DFT results

DFT-PBEsol gives the (100) surface of CrFe3Ir4 (space group I4/mmm) (7.5 Å film) (remark: doubtful) a net spin moment of 0.72 μB/atom.

PBEsol+SOC gives the hexagonal FeGe(10-11) surface (4.8-Å-thick slab) a net spin moment of 0.90 μB/atom.

DFT-r2SCAN gives a sheet of Ti2ZrMoTe8 (space group P2/m) (2 layers) (remark: not the ground state) a net spin moment of 0.19 μB/atom.

optPBE-vdW predicts that the (311) surface of Mn3Ge (space group Pm-3m) (5.4 Å film) (remark: doubtful) has a net spin moment of 0.92 μB/atom.

HSEsol gives the Co2Cu2Al(10-11) surface (space group R-3m) (8.8-Å-thick slab) a net spin moment of 0.67 μB/atom.

HISS gives B2 TmAu a net spin moment of 0.76 μB/atom.

PBEsol+SOC predicts that Co2Pt3Cu (space group P4/mmm) has a net spin moment of 0.79 μB/atom.

DFT-r2SCAN predicts that the (001) surface of CaRuO3 (space group Pnma) (7.9 Å film) has a net spin moment of 0.40 μB/atom.

PBEsol+U gives Cs2MnBr6 (space group Fm-3m) a net spin moment of 0.33 μB/atom.

DFT-r2SCAN gives Mn2PtNi3 (space group P2/m) a net spin moment of 1.61 μB/atom.

DFT-PBEsol predicts that the BiMnSe3(100) surface (space group P21/m) (12.0-Å-thick slab) has a net spin moment of 0.69 μB/atom.

r2SCAN+D3(BJ) predicts that Hg2MnTcF12 (space group C2/m) (remark: doubtful) has a net spin moment of 0.00 μB/atom.

DFT-r2SCAN predicts that the Co3Cu4(11-20) surface (space group R3m) (5.0-Å-thick slab) has a net spin moment of 0.84 μB/atom.

DFT-HSE06 gives the (11-20) surface of Mo3MnGa2C2 (space group P3m1) (4.5 Å film) a net spin moment of 0.53 μB/atom.

DFT (LDA) predicts that the LaMn6Sn4Ge2(10-11) surface (space group P6/mmm) (4.1-Å-thick slab) has a net spin moment of 1.47 μB/atom.

HISS gives a (100) surface slab of RuAl8 (thickness ≈ 13 Å, indexed as {110} in the underlying cubic cell, Co substituted for the outermost Al) a net spin moment of 0.48 μB/atom.

DFT-r2SCAN predicts that the (100) surface of Fe4Co4Ni5 (space group I4/m) (4.5 Å film) has a net spin moment of 1.84 μB/atom.

DFT-PBEsol gives PdCoGe (space group P4/nmm) a net spin moment of 0.15 μB/atom.

DFT-PBEsol gives the Zr2CrZn(110) surface (space group P4/mmm) (4.6-Å-thick slab) a net spin moment of 0.16 μB/atom.

DFT-r2SCAN gives the USbSe(100) surface (space group P4/nmm) (4.1-Å-thick slab) a net spin moment of 1.00 μB/atom.

MS1 gives NbVMo2F12 (space group I4/mmm) (remark: not the ground state) a net spin moment of 0.47 μB/atom.

HISS predicts that Rb2MoCl4Br2 (space group I4/mmm) has a net spin moment of 0.22 μB/atom.

PBEsol+SOC predicts that Rb2NiCl5 (space group I4mm) has a net spin moment of 0.12 μB/atom.

DFT-r2SCAN gives the TaCo2Al5(100) surface (space group I4/mmm) (5.8-Å-thick slab) a net spin moment of 0.19 μB/atom.